Simulation summary

| compound | symmetry | system | functional | remark | electron affinity (EA) [eV] | experimental value |
|---|---|---|---|---|---|---|
| CaBi2S4 | - | sheet | DFT-PBEsol | - | 4.92 | - |
| (100) KNaEuNbO5 surface | P4/nmm | 5.6 Å thick | HSEsol | - | 2.59 | - |
| Zr4S5SeTe2 | Pm | sheet, 2-layer slab | HSE06+D3(BJ) | doubtful: this k-mesh is coarse for a metal | 5.01 | - |
| (11-20) GaAlSe3 surface | R3c | 9.7 Å thick | DFT-HSE06 | doubtful: the cells may differ in a second way, such as a distortion that only some of them made, so their differences needn't come from the stated change | 4.10 | - |
| (100) ZnAlNO surface | Pca21 | 13.7 Å thick | DFT-PBEsol | - | 3.90 | - |
| AgTl2VCl6 | - | (10-10) film, about 12 Å thick (on the ordered crystal's own axes) | DFT-r2SCAN | - | 5.00 | - |
| cesium dibromoiodate(I) | R-3m | (11-20)-oriented surface, 12.8 Å thick | DFT-r2SCAN | - | 3.99 | - |
| (010) Pb2SnS3 surface | Pmmn | 18.6 Å thick | DFT (LDA) | - | 3.56 | - |
| (100) Sr2ZnPAs surface | Cmc21 | 4.2 Å thick | DFT-HSE06 | - | 2.19 | - |
| ZrSSe | Pmn21 | sheet, 3 layers | r2SCAN+D3(BJ)-ATM | doubtful | 5.19 | - |
| AgCrO3F | C2/m | sheet, 2 layers | DFT (LDA) | - | 6.01 | - |
| (100) Sr2HgAsSb surface | Cmc21 | 9.2 Å thick | DFT-PBEsol | - | 2.98 | - |
| (001) orthorhombic perovskite barium hafnium sulfide surface | - | 13.8 Å thick | DFT-HSE06 | - | 4.38 | - |
| (110) GaAl2P3 surface | Cmc21 | 7.6 Å thick | DFT (LDA) | - | 3.87 | - |
| (010) LaY3S6 surface | P21/m | 4.0 Å thick | DFT-r2SCAN | - | 3.34 | - |
| (010) InGa2BAs4 surface | Cm | 5.9 Å thick | mBEEF | - | 5.01 | - |
| (010) SrTeF6 surface | C2/m | 9.5 Å thick | DFT-HSE06 | - | 2.68 | - |
| (010) Pb5S3Te2 surface | R-3m | 8.7 Å thick | DFT-r2SCAN | - | 3.36 | - |
| CsSnF3 | Pnma | (010) surface, 9.0 Å film | DFT-PBEsol | - | 1.40 | - |
| MgPbS2 | R-3m | (11-20) surface, 5.8 Å film | r2SCAN+rVV10 | - | 3.83 | - |
| InNbO3 | - | neutral missing In atom in a sheet, simulation box of 30 atoms | r2SCAN+rVV10 | doubtful | 4.76 | - |
| Na3GaI4 | I4/mmm | (100) surface, 6.4 Å film | WC | - | 2.16 | - |
| (010) BeCdHgTe3 surface | Cm | 8.7 Å thick | DFT-PBEsol | - | 3.75 | - |
| Ge2Sb4STe7 | Pm | sheet, layer count 1 | DFT-r2SCAN | doubtful | 4.95 | - |
| (100) Ga4AlSb5 surface | I-4 | 4.8 Å thick | WC | - | 4.16 | - |
| (010) Na2PtS2 surface | Immm | 6.6 Å thick | mTASK | - | 2.32 | - |
| (110) BaGeP2 surface | I-42d | 5.1 Å thick | HISS | - | 2.69 | - |
| Sb4S2SeTe3 | Cm | sheet, layer count 1 | HISS+SOC | doubtful | 5.14 | - |
| (11-20) KLiS surface | P63/mmc | 6.2 Å thick | DFT-HSE06 | - | 1.78 | - |
| In2SeS | Pmn21 | sheet, 3-layer slab | r2SCAN+D3(BJ) | - | 4.53 | - |
| (110) columbite titania surface | - | 3.5 Å thick | vdW-DF-C09 | - | 4.28 | TiO2 (phase not stated): electron affinity 4.8 eV (single crystal, (110) face, derived from measured work function minus bulk Fermi level depth, UPS and conductivity) |
| (11-20) GeHfO3 surface | R3m | 8.6 Å thick | EV93 | - | 2.52 | - |